Simulation summary

## HfO₂/SiO₂/Si₀.₅Ge₀.₅(001) (channel strained to Si), added F atom (bonded to 1 Si at 1.60 Å; 0.9 Å into the amorphous SiO2 from the Si0.5Ge0.5/SiO2 interface at the channel's lower face) at a Si dangling bond (backed by one Ge, one O and one Si) with added F (charge 0; 0.2 Å into the amorphous SiO2 from the Si0.5Ge0.5/SiO2 interface at the channel's lower face) in a stack
HSE06 results
remark: one small model of the interface; the alloy is an ordered stand-in
F IAO charge (ground state): -0.54 e